amorphous InGaZnO_x (In/Ga/Zn molar ratio 3/1/1), Zn atom (bonded to 5 O at 1.97 to 2.15 Å), defect-free, quenched sample 2 | HSE06 on r2SCAN geometries (remark: such values missed their lab check; a learned potential made the glass; the sign means little, as η is near 1) | electric quadrupole interaction constant C_Q(⁶⁷Zn): 21.9 MHz
elementary step SiH₄(ads) + Cl(ads) → SiH₃(ads) + HCl(ads) on the Si-terminated (110) surface of Mo₃Si | RPBE//rev-vdW-DF2 | activation barrier with respect to the separately adsorbed reactants: 1.38 eV
Ru (ruthenium metal) (space group Fm3̄m, #225), shear displacement of 1/6[112̄] across the (111) slip plane, under 3% compressive strain along the plane's normal, counting the work against that constant stress | RPBE on r2SCAN geometries (remark: not checked against measurements) | γ_us (normal relaxation only): 584 mJ/m² | generalized stacking fault energy (GSFE) at the end of the slip path, relaxed only normal to the fault plane: -753 mJ/m²
amorphous InGaZnO_x (In/Ga/Zn molar ratio 5/1/6), O atom (bonded to 2 In and 2 Zn; 2.53 Å from the defect) at an O vacancy holding one H (charge +1; as H on metal; the missing O was bonded to 2 In and 2 Zn; nearest metals Zn at 2.0 Å, In at 2.2 Å, Zn at 2.2 Å, In at 2.3 Å and Ga at 3.7 Å) | HSE06 on r2SCAN geometries (remark: such values missed their lab check; a learned potential made the glass; the sign means little, as η is near 1) | ¹⁷O quadrupole coupling constant (C_Q): -2.86 MHz
SiIN(C(CH₃)(NCH(CH₃)₂))(CH(CH₃)₂)* → iPr-amd* + SiI* on the Si-terminated CoSi₂(111) surface, iPr-amd: N,N'-diisopropylacetamidinate | harmonic transition-state theory on r2SCAN+rVV10//rev-vdW-DF2 (remark: the same calculation in rev-vdW-DF2 missed its lab check on barriers) | log10 of the forward rate constant in s⁻¹ at 200 °C: -1.8 | log10 of the forward rate constant in s⁻¹ at 300 °C: 0.7 | log10 of the forward rate constant in s⁻¹ at 400 °C: 2.5 | log10 k_b (s⁻¹ per site, unit coverages) at 300 °C: -1.8
Cl–H bond scission in adsorbed HCl to give adatoms on carbon-precovered Mo(110) (5.3 C atoms/nm²), 1.12 nm² cell | harmonic transition-state theory on r2SCAN+rVV10//rev-vdW-DF2 (remark: the same calculation in rev-vdW-DF2 missed its lab check on clean surfaces' barriers; the surface itself rearranges; the layer rearranges into a lower form than its reference; the layer has a lower arrangement that the search missed; the saddle is mainly another motion than the bond's breaking) | log10 k_b (s⁻¹ per site, unit coverages) at 300 °C: -9.6
tetragonal (P42/nmc) Hf0.5Zr0.5O2 with Se on 3.12% of the anion sites, stress-free, one quasi-random Hf16Zr16O62Se2 cell | HSE (remark: not checked against measurements; the tetragonal cell is distorted, and is tetragonal only on average) | short lattice constant of the pseudocubic cell: 5.130 angstrom | intermediate axis length of the pseudocubic unit cell: 5.149 angstrom | longest pseudocubic lattice parameter: 5.308 angstrom
bixbyite indium sesquioxide (space group Ia3̄, #206), substitutional Sn impurity at the In site paired with a missing In atom, charge -1, spin 1/2, on the In site with 6 O at a mean 2.18 Å and the In site with 6 O at a mean 2.19 Å, about C1 symmetry, nucleus: In with 6 O at 2.08 to 2.28 Å, 2.28 Å from the atom with the most spin | PBEsol on HSE06 geometries (remark: this charge is never the stable one; the isotropic part lacks core polarization) | ¹¹⁵In isotropic hyperfine constant: -114 MHz | anisotropic ¹¹⁵In hyperfine interaction constant b (A∥ = a + 2b): -1.14 MHz